DFT results

1. hydroxylated monoclinic HfO2(-111), with 2.3 terminal OH and 2.3 bridging OH per nm², recoil ejection of Hf from the surface, kick along the outward normal to the Hf atom, which has 6 Hf-O bonds to the surface and lies 2.28 Å below the highest atom, 1.31 nm² cell at 0 K: PBEsol on r²SCAN geometries (remark: not checked against measurements) energy cost of removing a neutral hafnium atom with all atomic positions fixed 24.55 eV
2. 4H-carborundum, S incorporated on the C sublattice next to Ti incorporated on the Si sublattice, 4H polytype, charge +1, spin 1/2, on the quasi-cubic site of C and the quasi-cubic site of Si, about Cs symmetry, nucleus: Si with 3 C at 1.84 to 1.85 Å and 1 S at 2.17 Å, 3.78 Å from the atom with the most spin, mean of 2 alike: PBEsol on HSE06 geometries (remark: not fully relaxed) N↑ − N↓ in the atom's Voronoi cell 0.018 electrons
3. α-cristobalite SiO2(101) with single silanols (one OH per surface Si) at 4.9 per nm², reaction O-SiH2Me* + O3 → O-SiH2(OOOMe)* (oxidant's insertion; following O-H* + SiH3Me → O-SiH2Me* + H2; the grafted Si is bonded to one O of the surface), 1.63 nm² supercell: r²SCAN+rVV10 (remark: not checked against measurements) adsorption energy before reaction (negative if bound) -0.33 eV, reaction energy from separated reactants to product -3.05 eV
4. Ni at the coincidence interface of Mo(110) with Si-terminated 3C-SiC(111), one solute atom per 0.84 nm², matched at 6:5 surface cells, rotated by 19.5°, SiC strained by 2.3% and 0.2%: r2SCAN meta-GGA (remark: not checked against measurements; an idealized interface, with no sites tried inside the SiC; includes a transfer of charge that parted faces wouldn't have) free-surface segregation energy of a solute from a substitutional site in bulk Mo to the SiC fracture surface (negative if bound) -0.68 eV
5. double N substitution at adjacent upper and lower S sites of an isolated 2H-MoS2 monolayer: dielectric-dependent range-separated hybrid r²SCAN (remark: a charge is only barely stable; such values missed their lab check) transition level ε(1+/0) measured from the VBM 0.07 eV, transition level ε(1+/0) measured down from the CBM 2.68 eV, ε(+1/0) − E_vac -6.59 eV
6. wurtzite gallium(III) nitride in P63mc, Zn incorporated on the Ga sublattice next to a missing Ga atom, total magnetic moment 3 μB for q = -1 and 2 μB for q = -2: HSE06 hybrid DFT (remark: the spin is unsure; the pair isn't bound at some charges; such energies were too low in their lab check) Eem^vert (e⁻ capture, initial q = -1) 0.99 eV, vertical photoionisation energy for electron release from charge state -2 2.01 eV, Eem for hole capture at q = -2 (vertical, if radiative) 1.20 eV, vertical photoionization energy for hole emission from charge state -1 2.22 eV
7. amorphous ternary oxide containing indium and gallium in a mole ratio of 1 to 1, O atom (bonded to 2 In and 1 Ga; 2.82 Å from the defect) at an O vacancy with one H 2.1 Å away (charge -1; as H on metal; the missing O was bonded to 3 Ga; the metals nearest to the vacant site are Ga at 1.7 Å, In at 1.7 Å, Ga at 2.7 Å, Ga at 3.3 Å and Ga at 3.4 Å): LAK on r²SCAN geometries (remark: such values missed their lab check; a learned potential made the glass; metals trap two of the electrons, and in HSE06 such forms are almost never as stable as charge +1; includes a lasting rearrangement of the glass) ¹⁷O quadrupolar coupling constant C_Q 5.83 MHz
8. beta-gallia, Se incorporated on the O sublattice, charge +1, spin 1/2, on the O site with 3 Ga at a mean 1.91 Å, about C1 symmetry, nucleus: Se with 3 Ga at 2.32 to 2.51 Å and 1 O at 2.56 Å, part of the defect and with the most spin: PBEsol on HSE06 geometries (remark: this charge is never the stable one; the isotropic part lacks core polarization; in a test radical the isotropic part was over 25% off the all-electron value) A_iso(⁷⁷Se) 256 MHz, anisotropic ⁷⁷Se hyperfine coupling constant b (A∥ = a + 2b) 270 MHz
9. supported Zn_3 cluster on bare c-TaN(100) with a distorted substrate, no chemical reaction with the support: r²SCAN+rVV10 (remark: this method missed its lab check; the slab's magnetism may be an artefact; a soft, vacancy-free slab, unlike the real crystal) E(heaped or upright) − E(flat-lying) 0.70 eV
10. threefold-coordinated C atom with one dangling bond and three Si neighbours, near the interface between SiO2 and 4H-SiC(1-100), 1.2 Å into the 4H-SiC from interface 2, total charge 0, reaction: C• + H2 → C-H + H: r2SCAN meta-GGA (remark: one path at one site in one model; the same calculation in HSE06 missed its lab check) ΔEIS vs. DB⁰ + H2(g) -0.02 eV, ΔETS vs. DB⁰ + H2(g) 0.72 eV, relative energy of the final state (zero: separated neutral dangling bond and H2 gas molecule) 0.24 eV, reaction energy referenced to isolated reactants, with the products fully separated 0.30 eV
11. argutite (germanium oxide), Sb incorporated on the Ge sublattice next to a missing Ge atom, energetically preferred configuration in each charge state: HSEsol (remark: not checked against measurements) relaxation volume ΔV_rel of the -3 charge state, Fermi energy at the valence band edge 12.9 Å^3, relaxation volume in charge state -3 with the Fermi level at the conduction band minimum -12.0 Å^3, linear strain dependence of the formation energy under in-plane biaxial tension on (001), defect charge -3, Fermi level pinned at the valence band edge -372 meV/%, ∂E_form/∂ε for [100] uniaxial loading with free lateral relaxation, tensile strain positive, charge -3, Fermi energy at the VBM -97 meV/%
12. transition state 2 of the aqueous-phase Ge(OH)3-OGe(OH)3 + HF reaction (Ge–O scission, cluster model of GeO2), 2 further explicit waters, etchant at 1 mol/L, associative path; at this point: H transfer: B3LYP-D4/C-PCM distance between the central Ge and the leaving O 1.947 Å, absolute value of the imaginary frequency 491 1/cm
13. amorphous ternary oxide containing indium and zinc in a mole ratio of 2 to 1, O atom (bonded to 4 In; 3.52 Å from the defect) at an O vacancy holding two H (charge 0; as two H on metals; the missing O was bonded to 4 In; nearest metals In at 1.7 Å, In at 2.4 Å, In at 2.4 Å, In at 2.8 Å and Zn at 3.7 Å): HSE06 on r²SCAN geometries (remark: such values missed their lab check; a learned potential made the glass; includes a lasting rearrangement of the glass) ¹⁷O quadrupolar coupling constant C_Q -2.45 MHz
14. amorphous ternary oxide containing gallium and zinc in a mole ratio of 1 to 1, Zn atom (bonded to 4 O; 3.36 Å from the defect) at interstitial H (charge +1; as a hydroxyl; nearest metals Ga at 2.4 Å, Zn at 2.6 Å, Ga at 3.2 Å, Zn at 3.4 Å and Zn at 3.6 Å): LAK on r²SCAN geometries (remark: such values missed their lab check; a learned potential made the glass; includes a lasting rearrangement of the glass) ⁶⁷Zn quadrupole coupling C_Q (eQV_zz/h) 20.7 MHz
15. bare (110) surface of RuAl, ordered monolayer of the alcohol C8H18O (R-OH → RO* + ½ H2, R = octyl), surface density 5.32 molecules per nm², 2 in each cell: rev-vdW-DF2 (remark: this kind of calculation missed its lab check; r2SCAN+rVV10's magnetism here may be an artefact) coating thickness t (highest atom of the surface before coating to highest atom of the monolayer, H ignored) 10.1 Å
16. non-crystalline In–Ga–Zn oxide with [In]:[Ga]:[Zn] = 3:2:1, Ga atom (bonded to 4 O; 2.61 Å from the defect) at interstitial H (charge -1; as a hydroxyl; nearest metals In at 2.5 Å, In at 2.6 Å, Ga at 2.6 Å, In at 2.6 Å and In at 2.8 Å): r2SCAN meta-GGA (remark: not checked against measurements; a learned potential made the glass; it may ionize in a larger cell; metals trap two of the electrons, and in HSE06 such forms are almost never as stable as charge +1; without the cell's charged background, about 0.2 eV higher per unit of positive charge; with the core hole its sign may differ) Ga 1s BE shift (initial state only) vs. mean Ga BE of the defect-free film 0.15 eV, initial-state Ga 1s core-level shift (CLS) from the same atom's binding energy in the pristine structure 0.09 eV